DFT results

Calculations on Mg2Cd4TeSe5 (P1) with r²SCAN0 (remark: doubtful: it includes the strain energy of another functional's geometry) yield an alloy formation enthalpy from the Cc parent compounds MgCd2Te3 and MgCd2Se3 of 12.5 meV per atom.